At the r²SCAN level, PbS4Sc2 [Pnma] shows a theoretical density of 4.65 g cm⁻³, an E_compound − E_competing phases of -5 meV atom⁻¹ and a cohesive energy per atom of 5.01 eV per atom. In experiments on PbS4Sc2 (orthorhombic), the density is 4.711 g/cm³ (X-ray density).
At the r²SCAN with independent particles and r²SCANh's gap, at 589 nm level, O5SrTi2 [Pnma] (gap: own, wavelength: 589, thickness: 500) shows a real part of the refractive index at 589 nm (provided the direct gap exceeds the photon energy) of 2.10 and an optical birefringence at λ = 589 nm (provided ħω is below the direct bandgap) of 0.096.
According to a fit to the RPA's screening (on r²SCAN's bands), Pb2ZrTiO6 [P4mm] has an inverse screening length of 1.38 Å⁻¹.
According to r²SCAN+U, cubic RbNiF3 [Pm-3m] has a total magnetic moment per atom of 0.00 Bohr magnetons per atom. Experiment gives RbNiF3 (6H, P63/mmc) a saturation moment per atom of 0.152 μB.
According to a device simulation on DFT inputs, Mg2ZnTe3 [Cc] (wavelength: 355, thickness: 2000, diameter: 80, bias: 5, gap: HSE06, bands: semilocal, hole mobility: 270, shift: 0.58) (remark: with an input set by hand) has a hole mobility in the photodiode of 270.0 cm² V⁻¹ s⁻¹.
According to r²SCAN, HfTa2 [P63/mmc] has a total magnetic moment per atom of 0.00 Bohr magnetons per atom.
At the GGA-PBEsol level, Ni7Si [Fm-3m] shows a mean current spin polarization ⟨P⟩ (e-ph scattering only) of 61 %, a maximum spin polarization of the phonon-limited current over all directions of 61 %, a magnitude of the average transport spin polarization (electron–phonon scattering only) of 61 % and a phonon-limited resistivity along the most conductive direction at room temperature of 8.57 μΩ·cm.
At the r²SCAN+U level, Ba2V2O7 [P-1] shows a volume per atom of 16.4 Å³ per atom.
According to r²SCAN, the Cu4Te4Ti (101) surface [I-42m] has a γ_surf of 0.45 J/m^2.
At the GGA-PBEsol level, the In2LiRu (110) surface [Fm-3m] shows a WF of 4.28 eV.
At the r²SCAN level, the Mg4PdY (012) surface [Pmma] shows a WF of 3.61 eV.
According to perturbation theory (r²SCAN), Mg2ZnS3 [Cmc21] (temperature: 600, bands: hse06, carriers: holes, doping: 19) has a clamped-ion permittivity ε_∞ used for AMSET transport calculations of 4.2.
According to G₀W₀@r²SCAN, L12 Ir3Sc [Pm-3m] has a hot-electron lifetime at 2 eV (G0W0) of 5.0 fs, a G0W0 electron inelastic mean free path at 2 eV of 2.3 nm, a G0W0 electron inelastic mean free path at 5 eV of 1.5 nm, a τ_h at 2 eV (G₀W₀) of 3.4 fs and an inelastic scattering length of holes at 2 eV in the G0W0 approximation of 1.3 nm.
At the HSE06 without spin-orbit coupling, over all directions level, BiFO6Ta2 [Imma] (carriers: electrons) shows a m_e* of 0.65 m_0.
At the HSE level, hafnon (hafnium orthosilicate) shows a smallest HSE06 direct gap between the first and second conduction bands near the band edge (up to 5 eV) of 0.00 eV.
According to r²SCAN, the β′-molybdic oxide (10-2) surface has a γ_surf of 0.65 J/m^2.
At the r²SCAN level, Li3S4V [P-43m] shows a total magnetic moment per atom of 0.00 Bohr magnetons per atom.
At the r²SCAN+rVV10 level, the (010) surface of KBa4O5 [Immm] shows a WF of 3.53 eV.
At the Boltzmann equation in the hybrid HSE06 level, O5Y2Zr [Pnma] (temperature: 300) shows a direction-averaged lattice thermal conductivity κ_lat at room temperature from the HSE06 phonon BTE of 1.60 W m⁻¹ K⁻¹, a smallest eigenvalue of the HSE06 κ_l tensor at room temperature of 1.49 W m⁻¹ K⁻¹, a ratio of the largest to the smallest principal lattice thermal conductivity at room temperature calculated with the HSE06 hybrid functional of 1.18, a HSE06 average phonon linewidth-to-frequency ratio at room temperature of 7.4 % and an off-diagonal share of the lattice thermal conductivity at room temperature in an HSE06 BTE calculation of 44.13 %.
At the Ziman's formula (on r²SCAN's electron-phonon coupling, with PBEsol's spin-orbit correction) level, Ir2SnSr2 [Immm] (spin-orbit: if heavy) shows a r2SCAN phonon-limited temperature coefficient of resistivity α at room temperature with any correction for spin-orbit coupling of 0.345 % per K.
At the Meep, on r²SCAN level, IrLa4O7 [C2/m] shows a wire-grid extinction ratio (ER) at λ = 248 nm of 11.7 dB and a wire-grid transmittance T at λ = 248 nm of 66 %.
According to r²SCAN+rVV10, LiO6TaTe [R3] has a theoretical density of 6.80 g cm⁻³, an E_compound − E_competing phases of -17 meV atom⁻¹ and a cohesive energy per atom of 5.42 eV per atom.
According to r²SCAN, Zr2CAs [P63/mmc] has a formation energy per atom of -1.14 eV per atom.
At the r²SCAN, for the best-conducting or the mean polarisation level, Sc3TiNi4 [P4/mmm] (remark: above a zero of ε1 at 1.99 eV that is too damped to count) shows a lowest plasmon energy (best-conducting or mean polarization) of 14.28 eV.